DFT results

| compound | symmetry | system | functional | remark | harmonic wavenumber [cm-1] |
|---|---|---|---|---|---|
| Si(110) covered with hydrogen except at the reacting site | - | band of the symmetric As-H stretch of AsH2 bonded to Si (mixed with the Si-H stretch of SiH bonded to three Si; one mode per cell) at the reacting site after the step AsH3(g) → AsH2* + H* (at two bonded surface atoms (bare Si and bare Si)), 1.3 nm² cell | PBEsol | the product may have lower forms | 2091 |
| α-quartz SiO2 | P3221 | interstitial C, charge -1, C1 symmetry, local vibrational mode: the 2nd highest of 2, an asymmetric Si-C-Si stretch, in a phonon gap | RPBE at r²SCAN's lattice | its lab check passed, but had no case like this | 982 |